Simulation summary

HSE run on amorphous Al₂O₃, Au_Al (remark: this method failed its lab check; a learned potential made the glass; the carrier often lies away from the defect) finished: CTL standard deviation across sites, (+1/0), relative to E_VBM = 0.29 eV
HSE run on amorphous AlN, Ti_Al (remark: this method failed its lab check in oxides; a learned potential made the glass; the carrier often lies away from the defect) finished: CTL standard deviation across sites, (0/-1), relative to E_VBM = 0.29 eV